According to r2SCAN, Zr2CoSi (space group Amm2) has an avg. spin mag. moment per Co (own + induced) of 1.2 μ_B.